DFT results

| formula | space group | case | theory | remark | result |
|---|---|---|---|---|---|
| (0001)-oriented InSnI3 surface | R-3, rhombohedral | 7.8-Å-thick slab | EV93 | - | ionization energy 4.57 eV |
| Zr6NbMoC8 | C2/m, monoclinic | P_C (site 2 of 4), 1-in-24 replacement | PBEsol | doubtful: the cells may differ in a second way, such as a distortion that only some of them made, so their differences needn't come from the stated change | density of states within about 0.4 eV of the Fermi level 0.235 states/eV per atom |
| (100)-oriented MgPb4S4Se surface | Imm2, orthorhombic | 4.1-Å-thick slab | LDA | - | calculated band gap 1.74 eV |
| stannite-type Cu2HgSiTe4 | - | Sn_Hg, 1-in-4 replacement | r2SCAN | doubtful | net spin moment of the cell 0.222 μB; largest spin moment on one atom 0.028 μB |